Calculated properties

1. RhCl(CO)$_{2}$* dissociation to Rh(CO)$_{2}$* + Cl* on O/Rh(111) with 6.0 O atoms/nm², 1.01 nm² of surface per periodic cell: harmonic transition-state theory on r²SCAN+rVV10//rev-vdW-DF2 (remark: the same calculation in rev-vdW-DF2 missed its lab check on clean surfaces' barriers; the barrier may be too high, as the path starts above the reactants' lowest state; the layer rearranges into a higher form than its reference, and a lower one may exist; the slab's lower magnetic state isn't used; may be too fast, as any rise to the separated fragments isn't counted) log10(k$_{f}$/s⁻¹) at 200 °C 5.9, log10(k$_{f}$/s⁻¹) at 300 °C 7.1, log10(k$_{f}$/s⁻¹) at 400 °C 8.0, log10 of the unblocked reaction probability per gas-surface encounter at 300 °C (no blocking by the layer) 0.0
2. cyclo[C(CH$_{2}$CH$_{3}$)CH(O)CHCHCHCH]_ad + O_ad → cyclo[C(CH$_{2}$CH$_{2}$)CH(O)CHCHCHCH]_ad + OH_ad on the (10$\bar{1}$1) surface of Ru: harmonic transition-state theory on RPBE//rev-vdW-DF2 base-10 logarithm of the per-site forward rate constant in s⁻¹ at 200 °C and unit coverages -5.2, base-10 logarithm of the per-site forward rate constant in s⁻¹ at 300 °C and unit coverages -2.2, base-10 logarithm of the per-site forward rate constant in s⁻¹ at 400 °C and unit coverages -0.1, log10 of the reverse rate constant in s⁻¹ at 300 °C, per site at unit coverages 3.8